DFT results

Crystal, System, Method, Result
"hydroxylated α-cristobalite SiO2(101) (single silanols, 4.9 OH/nm²)", "reaction O-H* + ZrCp(NMe2)3 → O-Zr(NMe2)3* + CpH (first ligand exchange), 1.63 nm² cell", HSE06-D3(BJ)//r2SCAN+rVV10, calculated band gap of the thin slab before the reaction step (surface states included) 7.75 eV; energy of the slab's highest occupied state with respect to vacuum prior to reaction -9.20 eV; E_LUMO of the slab vs. vacuum (before the step) -1.44 eV; calculated thin-slab band gap with surface states for the activated complex 4.53 eV
β-Si3N4(10-10) with 4.5 NH2 and 4.5 NH per nm², "etch step (*N)2Si(OH)2 + H2O(g) → (*N)Si(OH)3 + *NH (H2O breaking the Si-N back bond; once the site has reacted with 1 H2O), 1.32 nm² cell", HSE06-D3(BJ)//r2SCAN+rVV10, "calculated initial thin-slab band gap including surface states 4.92 eV; energy of the highest occupied state of the initial slab, referenced to vacuum -5.85 eV; energy of the lowest unoccupied state of the initial slab, referenced to vacuum -0.93 eV; calculated electronic band gap of the thin slab in the transition structure, with surface states included 5.04 eV; calculated E_g of the thin slab with adsorbed products, surface states included 4.98 eV"